{"compound": "trigonal BaSr2MgGe2O8", "space_group": "P-3m1", "method": "PBE", "mean electron mass [m_e]": 0.38}
{"compound": "As2TaNbO8", "space_group": "Pm", "method": "PBEsol", "mean electron mass [m_e]": 1.48}
{"compound": "rhombohedral CaAl2HfO6", "space_group": "R32", "method": "LDA", "mean electron mass [m_e]": 0.76}
{"compound": "HfZr3O8", "space_group": "Amm2", "system": "at 15 GPa", "method": "mBJ", "mean electron mass [m_e]": 1.04}
{"compound": "tetragonal Ba3In2O6", "space_group": "I4/mmm", "method": "LDA", "mean electron mass [m_e]": 0.31}
{"compound": "KLiTe", "space_group": "P4/nmm", "method": "WC", "mean electron mass [m_e]": 0.24}
{"compound": "Rb2Se3", "space_group": "Cmc21", "system": "-2.25% uniaxial strain along [010]", "method": "PBEsol", "mean electron mass [m_e]": 0.48}
{"compound": "hexagonal SiO2 (silica)", "space_group": "P6222", "system": "uniaxial strain ∥ [1-100]: +1.5%", "method": "GLLB-SC", "mean electron mass [m_e]": 0.56, "measured": "SiO2 (amorphous): electron mass = 0.5 m_e (film, tunnelling effective mass, thermally grown thin oxide, Fowler-Nordheim tunnelling)"}
{"compound": "InS", "system": "sheet, +1.6% uniaxial strain in its plane, at right angles to a shortest lattice vector, other dimensions held", "method": "PBE+D2", "mean electron mass [m_e]": 0.24}
{"compound": "trigonal ScInGaN3", "space_group": "P3m1", "system": "ε_biax = -2.4% in the (10-10) plane", "method": "WC", "mean electron mass [m_e]": 0.40}
{"compound": "orthorhombic B3NP2", "space_group": "Imm2", "system": "ε_biax = +3% in the (100) plane", "method": "GFN1-xTB (tight binding)", "mean electron mass [m_e]": 0.74}
{"compound": "RbAgO", "space_group": "I4/mmm", "method": "LDA", "mean electron mass [m_e]": 0.47}
{"compound": "orthorhombic Cs2MnSnTe4", "space_group": "Fddd", "system": "+3.6% [010] uniaxial strain, lateral dimensions fixed", "method": "BLYP", "mean electron mass [m_e]": 0.33}
{"compound": "monoclinic Na6S2HCl", "space_group": "C2", "method": "PBEsol", "mean electron mass [m_e]": 0.49}
{"compound": "ScGa2AlO6", "space_group": "R3", "system": "-2.25% biaxial strain in the (0001) plane, other dimensions held", "method": "MS2", "mean electron mass [m_e]": 0.39}
{"compound": "cubic perovskite potassium tantalate", "system": "-4.5% [111] uniaxial strain, lateral dimensions fixed", "method": "rVV10", "remark": "doubtful: the result may have an error that comes from the set-up or the analysis", "mean electron mass [m_e]": 0.40, "measured": "unstrained KTaO3 (perovskite, Pm-3m): electron mass = 0.8 m_e (density-of-states, Seebeck coefficient)"}
{"compound": "monoclinic ordered Hf0.5Zr0.5SnS4", "space_group": "C2/m", "method": "PBE", "mean electron mass [m_e]": 0.20}
{"compound": "tetragonal BaTiV2O8", "space_group": "I-4m2", "method": "r2SCAN", "mean electron mass [m_e]": 1.19}
{"compound": "orthorhombic Na12Au2CuAgO8", "space_group": "Amm2", "system": "ε_biax = -2% in the (001) plane", "method": "PBE", "mean electron mass [m_e]": 1.07}
{"compound": "monoclinic Ga5AlP6", "space_group": "Cm", "system": "ε_biax = -1% in the (001) plane", "method": "PBEsol", "remark": "doubtful", "mean electron mass [m_e]": 0.37}
{"compound": "orthorhombic InGaAlP3", "space_group": "Imm2", "system": "(001) plane strained biaxially by +3%, remaining dimensions unchanged", "method": "r2SCAN", "mean electron mass [m_e]": 0.15}
{"compound": "trigonal MgCdZnO3", "space_group": "P3m1", "system": "ε_biax = -2% in the (11-20) plane", "method": "LDA", "mean electron mass [m_e]": 0.21}
{"compound": "tetragonal LaBiAl2O6", "space_group": "I-42m", "method": "PBEsol", "mean electron mass [m_e]": 0.29}
{"compound": "orthorhombic ordered W0.5Mo0.5O3", "space_group": "Amm2", "system": "+3.38% [010]/[001] shear strain", "method": "vdW-DF-C09", "remark": "doubtful", "mean electron mass [m_e]": 0.35}